{"formula": "RuNiGeSi", "sg": "P21/m", "case": "(001) surface, 19.4 Å film", "xc": "PBE", "electron work function [eV]": 4.51}
{"formula": "Ni2TiO4", "sg": "Fd-3m", "xc": "PBEsol", "theoretical largest spacing between adjacent energy levels near the Fermi level [eV]": 0.642, "theoretical energy separation between the highest filled and lowest empty states [eV]": 0.642}
{"formula": "TiSi", "sg": "#65", "case": "Hf_Ti defect, 1 out of 16", "xc": "MACE-MPA-0 (machine-learned potential)", "substitution energy E_sub [eV]": 0.35}
{"formula": "Hf4CN3", "sg": "#166", "case": "neutral v_Hf defect (next to 6 N), 32-atom cell, μi = μi(pure element)", "xc": "r²SCAN", "defect formation enthalpy ΔHf [eV]": 2.12}
{"formula": "CrB-type SrSi(001) slab", "case": "slab thickness = 10.1 Å", "xc": "PBE", "remark": "doubtful", "density of states within about 0.2 eV of the Fermi energy [states/eV per atom]": 0.338}
{"formula": "Ni2CuAg3", "sg": "#38", "xc": "PBE", "remark": "doubtful: it includes the strain energy of another functional's geometry", "heat of formation [eV/atom]": 0.20}
{"formula": "Ru5Rh(100) slab", "sg": "#12", "case": "slab thickness = 13.1 Å", "xc": "PBEsol", "surface energy [J m-2]": 2.99}
{"formula": "Na2PdH4", "sg": "#139", "xc": "RPBE", "theoretical Eg [eV]": 2.38}
{"formula": "SiSSe", "sg": "#156", "xc": "PBE+D3(BJ)", "effective mass of electrons [m_e]": 0.32}
{"formula": "NbSiC2", "sg": "P63mc", "case": "(11-20) surface, 6.4 Å film", "xc": "PET-OMAD-S (machine-learned potential)", "surface energy [J m-2]": 1.79}
{"formula": "PdAuSn8", "sg": "#21", "xc": "MACE-MPA-0 (machine-learned potential)", "V/N [Å^3/atom]": 25.4}
{"formula": "BN", "case": "S substituting for N in a sheet, 1 in 16", "xc": "r²SCAN", "remark": "doubtful", "EA [eV]": 2.07}